DFT results

ωB97M-V//PBE0-D3(BJ) gives the gas-phase reaction Ta(NMe2)5 + HF → TaF(NMe2)4 + HNMe2 (remark: not checked against measurements) an enthalpy change of the reaction at 298 K of -113.0 kJ mol⁻¹, a reaction free energy at 298 K and 1 bar of -128 kJ mol⁻¹, a reaction free energy at 500 K and 1 bar of -137 kJ mol⁻¹ and a reaction free energy at 700 K and 1 bar of -145 kJ mol⁻¹. ωB97M-V//ωB97X-D3(BJ) predicts that the gas-phase reaction Al(CH3CH(CH3)O)(CH3)2 + Si(OCH3)(OSiH3)3 → Al(CH3O)(CH3)2 + Si(OSiH3)3(OCH(CH3)2) (second reactant: a molecular model of a methoxy group; surface modeled: silica) (remark: not checked against measurements; the pair has a much lower bound form, so the molecule may stay on the site instead) has a ΔH of reaction at 298 K of -2.9 kJ mol⁻¹, a Gibbs free energy of the products relative to the reactants at 100 °C and 1 bar of 5.1 kJ mol⁻¹, a Gibbs free energy of the products relative to the reactants at 200 °C and 1 bar of 6.8 kJ mol⁻¹, a Gibbs free energy of the products relative to the reactants at 300 °C and 1 bar of 8.6 kJ mol⁻¹ and a Gibbs free energy of the products relative to the reactants at 400 °C and 1 bar of 10.2 kJ mol⁻¹. r2SCAN+rVV10//PBE0-D3(BJ) predicts that the gas-phase reaction SiHBr3 → SiBr2 + HBr (remark: not checked against measurements) has a molar reaction enthalpy at 298 K of 230.0 kJ mol⁻¹. RPBE//PBE0-D3(BJ) gives the gas-phase reaction AlH2(CH3O) → AlH(CH3O) + H (remark: not checked against measurements) a molar reaction enthalpy at 298 K of 321.7 kJ mol⁻¹. PW6B95-D3(BJ)//ωB97X-D3(BJ) gives gas-phase ligand exchange between MoF$_{6}$ and Al(N(CH$_{3}$)$_{2}$)3 to form Mo(N(CH$_{3}$)$_{2}$)F$_{5}$ and Al(N(CH$_{3}$)$_{2}$)2F (remark: not checked against measurements) a ΔH of reaction at 298 K of -125.4 kJ mol⁻¹. r2SCAN-D4//PBE0-D3(BJ) predicts that the gas-phase reaction W(O)Et4 → W(O)HEt3 + C2H4 (remark: not checked against measurements) has an enthalpy change of the reaction at 298 K of 85.4 kJ mol⁻¹. r2SCAN-D4//PBE0-D3(BJ) gives the gas-phase reaction MoO2Cl → MoOCl + O (remark: not checked against measurements) a molar reaction enthalpy at 298 K of 630.1 kJ mol⁻¹. ωB97M(2)//PBE0-D3(BJ) predicts that the gas-phase reaction Ge(NEt2)4 → Ge(NHEt)(NEt2)3 + C2H4 (remark: not checked against measurements) has an enthalpy change of the reaction at 298 K of 73.7 kJ mol⁻¹. PBE0-D3(BJ) predicts that the gas-phase reaction TaF5 + H2S → TaF4(SH) + HF (remark: not checked against measurements) has an enthalpy change of the reaction at 298 K of 59.0 kJ mol⁻¹ and a ΔrS(298 K, 1 bar) of 1 J/(mol K). ωB97M(2)//PBE0-D3(BJ) predicts that the gas-phase reaction Ge2H6 + H2O → GeH2(GeH3)(OH) + H2 (remark: not checked against measurements) has an enthalpy change of the reaction at 298 K of -0.6 kJ mol⁻¹. ωB97M-V//PBE0-D3(BJ) gives the gas-phase reaction GeMe3(NEt2) → GeHMe3 + EtN=CHMe (remark: not checked against measurements) an enthalpy change of the reaction at 298 K of 81.4 kJ mol⁻¹, a reaction free energy at 298 K and 1 bar of 29 kJ mol⁻¹, a reaction free energy at 500 K and 1 bar of -8 kJ mol⁻¹ and a reaction free energy at 700 K and 1 bar of -46 kJ mol⁻¹. r2SCAN-D4//PBE0-D3(BJ) gives the gas-phase reaction Al(CH3)ClF → AlCl + CH3F (remark: not checked against measurements) a molar reaction enthalpy at 298 K of 361.8 kJ mol⁻¹. PBE0-D3(BJ) predicts that the gas-phase reaction Mo(PhEt)2 → Mo(cyclo[C(CH2)CHCHCHCHCH])(PhEt) + CH3 (PhEt: ethylbenzene) (remark: not checked against measurements) has a molar reaction enthalpy at 298 K of 306.9 kJ mol⁻¹ and an entropy change of the reaction at 298 K and 1 bar of 179 J/(mol K). r2SCAN-D4//PBE0-D3(BJ) predicts that the gas-phase reaction Ir(allyl)(C2H4)2 + H2 → IrH(C2H4)2 + propene (remark: not checked against measurements) has an enthalpy change of the reaction at 298 K of 79.5 kJ mol⁻¹. ωB97M-V//PBE0-D3(BJ) gives the gas-phase reaction PhMe → cyclo[CCHCHCHCHCH] + CH3 (remark: not checked against measurements) a molar reaction enthalpy at 298 K of 436.5 kJ mol⁻¹. CCSD(T)//PBE0-D3(BJ) predicts that the gas-phase reaction Ir(CH2CHCHCH2)Cp → Ir(CH2CHCHCH)Cp + H (remark: not checked against measurements) has a molar reaction enthalpy at 298 K of 413.0 kJ mol⁻¹. PBE0-D3(BJ)//ωB97X-D3(BJ) gives the gas-phase formation of CuH and SiH$_{3}$SiH$_{2}$Cl from CuCl and Si$_{2}$H$_{6}$ via ligand exchange (remark: not checked against measurements) a ΔH of reaction at 298 K of 32.4 kJ mol⁻¹. CCSD(T)//PBE0-D3(BJ) gives the gas-phase reaction GeEt4 → GeHEt3 + C2H4 (remark: not checked against measurements) an enthalpy change of the reaction at 298 K of 115.2 kJ mol⁻¹. ωB97M-V//ωB97X-D3(BJ) gives the gas-phase formation of BHCl$_{2}$ and Al(CH$_{3}$)$_{2}$Cl from BCl$_{3}$ and AlH(CH$_{3}$)$_{2}$ via ligand exchange (remark: not checked against measurements) a ΔH of reaction at 298 K of -98.9 kJ mol⁻¹, a Gibbs free energy of the products relative to the reactants at 100 °C and 1 bar of -102.7 kJ mol⁻¹, a Gibbs free energy of the products relative to the reactants at 200 °C and 1 bar of -103.5 kJ mol⁻¹, a Gibbs free energy of the products relative to the reactants at 300 °C and 1 bar of -104.3 kJ mol⁻¹ and a Gibbs free energy of the products relative to the reactants at 400 °C and 1 bar of -105.0 kJ mol⁻¹. CCSD(T)//ωB97X-D3(BJ) gives the gas-phase addition reaction of OsO$_{4}$ with H$_{2}$O giving OsO$_{3}$(OH)$_{2}$ (remark: not checked against measurements) a ΔH of reaction at 298 K of 81.2 kJ mol⁻¹. r2SCAN-D4//PBE0-D3(BJ) gives the gas-phase reaction Co(Me-amd)2 → Co + CH3NC(CH3)N(CH3)N(CH3)C(CH3)NCH3 (Me-amd: N,N'-dimethylacetamidinate) (remark: not checked against measurements; a ground state's spin is unsure) a molar reaction enthalpy at 298 K of 472.0 kJ mol⁻¹. PBE0-D3(BJ) predicts that the gas-phase reaction Rh(iPr-amd)(cod) + H2 → RhH(cod) + HiPr-amd (cod: 1,5-cyclooctadiene, iPr-amd: N,N'-diisopropylacetamidinato) (remark: not checked against measurements) has an enthalpy change of the reaction at 298 K of 129.6 kJ mol⁻¹ and a ΔrS(298 K, 1 bar) of 92 J/(mol K). PBE0-D3(BJ) predicts that the gas-phase reaction MoCp(allyl)(CO)2 + H2 → Mo(allyl)H(CO)2 + CpH (remark: not checked against measurements) has an enthalpy change of the reaction at 298 K of 276.5 kJ mol⁻¹ and a ΔrS(298 K, 1 bar) of 80 J/(mol K). PBE0-D3(BJ) gives the gas-phase reaction GaMe2(vinyl) → GaHMe2 + C2H2 (remark: not checked against measurements) an enthalpy change of the reaction at 298 K of 190.5 kJ mol⁻¹ and a ΔrS(298 K, 1 bar) of 133 J/(mol K).